CaTe [P63/mmc], +0.5% uniaxial strain along [1-100] by r2SCAN => strain energy 0.130 meV atom⁻¹, longitudinal stress in uniaxial tension (+) or compression (−) 0.278 GPa
Al2SSe2 [Cc], +2% biaxial strain in the (010) plane by r2SCAN => strain energy 4.408 meV atom⁻¹, mean in-plane stress σ∥ (positive = tensile) 1.414 GPa
ScInN2 [Pmmn], -3% uniaxial strain along [001] by PET-OMAD-S (machine-learned potential) => strain energy 10.19 meV atom⁻¹, longitudinal stress in uniaxial tension (+) or compression (−) -9.416 GPa
MgCd2S2Te [P3m1, trigonal], +4.5% biaxial (0001) strain at constant perpendicular cell length by r2SCAN => strain energy 36.85 meV atom⁻¹, mean in-plane stress σ∥ (positive = tensile) 4.311 GPa
ordered WS1.5Te0.5 [P3m1, trigonal], ε_[11-20] = +1%, uniaxial by vdW-DF2 => strain energy 1.097 meV atom⁻¹, longitudinal stress in uniaxial tension (+) or compression (−) 1.495 GPa
GaAl2P3 [Imm2, orthorhombic], ε_[100] = -1%, uniaxial by PBEsol => strain energy 0.857 meV atom⁻¹, longitudinal stress in uniaxial tension (+) or compression (−) -1.309 GPa
sanmartinite (ZnWO4), ε_[010] = +2%, uniaxial by MACE-MPA-0+D3(BJ) (machine-learned potential) => strain energy 1.821 meV atom⁻¹, longitudinal stress in uniaxial tension (+) or compression (−) 2.497 GPa
ordered Mg0.5Zn0.5Se0.5S0.5 [P1, triclinic], +2.4% biaxial (001) strain at constant perpendicular cell length by LDA => strain energy 10.32 meV atom⁻¹, mean in-plane stress σ∥ (positive = tensile) 3.061 GPa
delafossite YCuO2 [R-3m, rhombohedral], +2% uniaxial deformation along [11-20], cell otherwise fixed by r2SCAN => strain energy 3.557 meV atom⁻¹, longitudinal stress in uniaxial tension (+) or compression (−) 3.659 GPa
ordered SrTa0.5Nb0.5F7 [Pm, monoclinic], +1.5% biaxial (001) strain at constant perpendicular cell length by PET-OMAD-S+D3(BJ) (machine-learned potential) => strain energy 2.264 meV atom⁻¹, mean in-plane stress σ∥ (positive = tensile) 1.782 GPa
ordered WS0.75Se1.25 [P3m1, trigonal], +1.2% isotropic strain within the (0001) plane by r²SCAN+D3(BJ) => strain energy 4.565 meV atom⁻¹, mean in-plane stress σ∥ (positive = tensile) 3.064 GPa
AuAsO2 [P21/m, monoclinic], +0.8% isotropic strain within the (001) plane by PBEsol => strain energy 0.366 meV atom⁻¹, mean in-plane stress σ∥ (positive = tensile) 0.472 GPa
In2Ga2PAs3 [R3m], +3% biaxial strain in the (10-10) plane, other dimensions held by PBEsol => strain energy 19.62 meV atom⁻¹, mean in-plane stress σ∥ (positive = tensile) 3.971 GPa
R-Nb2O5, ε_[001] = -2%, uniaxial by r2SCAN => strain energy 4.089 meV atom⁻¹, longitudinal stress in uniaxial tension (+) or compression (−) -4.922 GPa
ordered Ga0.25Al0.75As [P-43m, cubic], +1.5% isotropic strain within the (001) plane by r2SCAN => strain energy 3.675 meV atom⁻¹, mean in-plane stress σ∥ (positive = tensile) 1.711 GPa
B2NP [Pmc21, orthorhombic], -2.4% isotropic strain within the (100) plane by PET-OMAD-S (machine-learned potential) => strain energy 20.65 meV atom⁻¹, mean in-plane stress σ∥ (positive = tensile) -16.72 GPa